First-principles data

With r2SCAN, we obtain for polar orthorhombic (Pca21) ZrO2 with Gd on 3.12% of the cation sites and Nb on 3.12% of the cation sites (stress-free, one quasi-random Zr30GdNbO64 cell, uniform polarization reversal through the tetragonal structure) (remark: not checked against measurements) an activation barrier for ferroelectric switching of 34.8 meV per formula unit, a ΔE between final and initial polarization states, E_final − E_initial, with dopants kept on their original sites of -2.4 meV per formula unit and a ½ΔP on switching, c-axis component of 51.1 μC cm⁻².

With HSE06 on r²SCAN+rVV10 geometries, we obtain for wurtzite AlN with Zn on 8.33% of the cation sites and Si on 8.33% of the cation sites ((0001) film at -2% biaxial strain, one quasi-random Al40Zn4Si4N48 cell, uniform polarization reversal through the layered hexagonal structure) (remark: not checked against measurements) an activation barrier for ferroelectric switching of 608.7 meV per formula unit.